TiHf4S6Se4 (#156), +0.5% uniaxial strain parallel to [1-100]
functional: r2SCAN+D3(BJ)
calculated energy band gap: 0.48 eV

VPd2Cu (P4/mmm)
functional: HSE
calculated energy band gap: 0.00 eV